Calculated properties

crystal & space group & case & functional & remark & result \\
\hline
filled Re3B-type V3PN & - & - & RPBE + Boltzmann transport & the same calculation in r2SCAN missed its lab check; the phonons aren't converged; the mean free path is too short for Boltzmann transport to be reliable & ρa(373 K), phonon-limited 117 micro-ohm cm; electron-phonon resistivity at 373 K along [010] 177 micro-ohm cm; phonon-limited electrical resistivity along c at 373 K 83.5 micro-ohm cm; average electrical resistivity over crystal directions at 373 K, phonon scattering only 115 micro-ohm cm \\
molybdenite (MoS2) & P6_3/mmc, #194 & complex formed by H in an interstitial position and H in an interstitial position (H_i–H_i), 2H polytype, at the measured lattice, charge 0, Ci symmetry, local vibrational mode: the 2nd highest of 4, mainly a rattling of the whole H2 molecule & r²SCAN & - & ν_harm 704 cm^-1; wavenumber ν̃ in the harmonic approximation for ²H on both H sites of the defect 519 cm^-1 \\